DFT results

At the PBEsol level, rhombohedral BiFeO3 (R3c) (+3% biaxial strain in the (0001) plane) (remark: doubtful) shows an energy difference ΔE with respect to the unstrained lattice of 19.36 meV atom⁻¹. At the PET-OMat-S (machine-learned potential) level, CsCl-type HgMn (Pm-3m) (-1% uniaxial strain along [001]) shows an energy difference ΔE with respect to the unstrained lattice of 0.042 meV atom⁻¹ and a uniaxial stress (+ tensile, − compressive) of -0.125 GPa. At the PW91 level, an isolated sheet of tungsten telluride (-1.6% uniaxial strain in its plane, at right angles to a shortest lattice vector) shows an energy difference ΔE with respect to the unstrained lattice of 2.643 meV atom⁻¹ and a uniaxial membrane stress (negative in compression) of -1.447 N/m. At the CHGNet 0.3.0 (machine-learned potential) level, orthorhombic LaCo5 (#66) (-2.4% uniaxial strain along [010]) shows an energy difference ΔE with respect to the unstrained lattice of 2.562 meV atom⁻¹ and a uniaxial stress (+ tensile, − compressive) of -2.343 GPa. At the MACE-MPA-0 (machine-learned potential) level, monoclinic Ti5Mo2C3N4 (#8) (+3% biaxial strain in the (001) plane, other dimensions held) shows an energy difference ΔE with respect to the unstrained lattice of 36.37 meV atom⁻¹ and a ⟨σ_∥⟩ (tension positive) of 17.81 GPa. At the PET-OMAD-S+D3(BJ) (machine-learned potential) level, trigonal BiSb5Te6 (#156) (+1.6% biaxial strain in the (0001) plane) shows an energy difference ΔE with respect to the unstrained lattice of 1.827 meV atom⁻¹ and a ⟨σ_∥⟩ (tension positive) of 0.595 GPa. At the MACE-MPA-0 (machine-learned potential) level, paramelaconite (Cu4O3) (+3.6% biaxial strain in the (001) plane, other dimensions held) shows an energy difference ΔE with respect to the unstrained lattice of 19.99 meV atom⁻¹ and a ⟨σ_∥⟩ (tension positive) of 6.650 GPa. According to PBE, cadmoselite (cadmium selenide) (+1% uniaxial strain along [0001]) has an energy difference ΔE with respect to the unstrained lattice of 0.500 meV atom⁻¹ and a uniaxial stress (+ tensile, − compressive) of 0.555 GPa.